Computed values

1. Mg2HgSe3 (space group Cc): r²SCAN+rVV10 energy above the hull (EAH) 33 meV/atom, E_coh per atom 3.11 eV atom⁻¹, crystallographic density Dx 4.99 g/cm3, ΔEf with SOC -1.037 eV atom⁻¹
2. ferrielectric CIPS: r²SCAN+rVV10 energy above the hull (EAH) 1 meV/atom, E_coh per atom 3.69 eV atom⁻¹, crystallographic density Dx 3.41 g/cm3